First-principles data

## BiCuOSe (P4/nmm), 5 GPa
r2SCAN results
volume strain ε_V: -5.055 %